PBEsol on HSE06 geometries predicts that the Si$_\text{Hf}$–Sc$_\text{Hf}$ center in monoclinic hafnium dioxide (P2$_{1}$/c, #14) (charge -2, spin 1/2, about C1 symmetry, nucleus: O with 1 Si at 1.66 Å, 1 Hf at 2.07 Å and 1 Sc at 2.19 Å, 1.66 Å from the atom with the most spin) has an isotropic ¹⁷O hyperfine coupling a of -48.1 MHz, an axial ¹⁷O hyperfine coupling b (A∥ = a + 2b) of -8.89 MHz, a quadrupole coupling eQVzz/h of ¹⁷O of -2.82 MHz and a net spin on the atom (in its Voronoi cell) of 0.056 electrons.